First-principles data

crystal & space group & system & theory & remark & valence band maximum below the vacuum level [eV] & experiment \\
\hline
PbCdSeTe(11-20) slab & R3m, No. 160 & 4.4 Å film & HSE06@PBE & - & 5.67 & - \\
Mg₃O₂Se(11-20) slab & P-3m1, No. 164 & 6.6 Å film & DFT (PBE) & - & 4.44 & - \\
bismuth sulfoiodide(010) slab & Pnma, No. 62 & 8.3 Å film & DFT (PBE) & - & 5.97 & BiSI (Pnma): ionisation energy = 6.1 eV (approximate; BiOI contamination observed on sample surface) \\
magnesium metagermanate ilmenite(0001) slab & - & 9.2 Å film & PBE0@PBE & - & 7.57 & - \\
TlGaSeTe & R3m, No. 160 & sheet, 1 layer & HSEsol & doubtful & 5.58 & - \\
wolframite-type ScTaO4 & P2/c & (010) surface, 17.0 Å film & DFT (PBEsol) & - & 7.03 & - \\
germanium monosulfide & - & sheet & hybrid DFT (HSE06) & - & 4.60 & - \\
ordered Ge₀.₅Si₀.₅O₂(010) slab & Pc, No. 7 & 10.2 Å film & PBE+D3 & - & 8.04 & - \\
ordered GaTe₀.₅Se₀.₅ & Cm, No. 8 & sheet, 2 layers & optB86b-vdW & doubtful & 5.45 & - \\
PtSSe & P3m1, No. 156 & sheet, 3 layers & rev-vdW-DF2 & doubtful & 4.65 & - \\
cotunnite-type barium hydride(100) slab & - & 16.6 Å film & vdW-DF-cx & - & 4.47 & - \\
GaAl₂Bi₃(010) slab & Imm2, No. 44 & 13.5 Å film & DFT (PBEsol) & - & 4.26 & - \\
ordered HgSe₀.₄Te₀.₆(11-20) slab & R3m, No. 160 & 9.0 Å film & DFT (PBEsol) & - & 5.03 & - \\
indium(I) iodide & - & sheet & DFT (PBE) & - & 4.88 & - \\
MgO & - & (0001) film, about 11 Å thick, with Zn for the outermost Mg & MS2 & - & 5.92 & - \\
Hg2PBr & R3m & (11-20) surface, 6.4 Å film & DFT (PBEsol) & - & 5.67 & - \\